Computed values

KB2PO6 [Cc], gap: HSE06, wavelength: 250, thickness: 500 / r2SCAN+rVV10 with independent particles and HSE06's gap / polarization anisotropy of the absorption onset: 0.45 eV / optical absorption coefficient α at 250 nm: 0.00 per μm / maximum theoretical power conversion efficiency (PCE) of a solar absorber layer 500 nm thick: 0.0 % / independent-particle electronic dielectric constant: 2.24 / Abbe number: 88.9
TlF-I / rev-vdW-DF2 / energy per unit area required to peel a layer from the bulk: 13.8 meV/Å²
BaZn2S3 [P-4m2] / r²SCAN / modulus of rigidity: 29.2 GPa / modulus of elasticity: 76.3 GPa
ThCr2Si2-type LuIr2Si2 / r²SCAN / width of the hyperbolic energy window: 0.00 eV / C* value in CIELAB colour space: 6 / lightness L*: 75 / CIE a*: 5 / b* (yellowness/blueness): 4 / lowest principal plasma energy: 4.00 eV
HBO2 [P1], wavelength: 1064 / crystal optics for second-harmonic generation (r2SCAN's bands, shifted to HSE06's gap) / walk-off angle along the optimal phase-matching direction at 1064 nm: 1.1 degrees / birefringence value (Δn) at λ = 1064 nm: 0.030 / short-wavelength phase-matching limit of the SHG output: 260 nm
Li3Zn [P-3m1] / DFT-LDA / atomic volume: 16 A^3/atom
Ca2PbMoO6 [R3] / r²SCAN / magnetic moment per atom: 0.0 μ_B/atom
Ba2CaF6 [I4/mmm] / r²SCAN / static εr: 9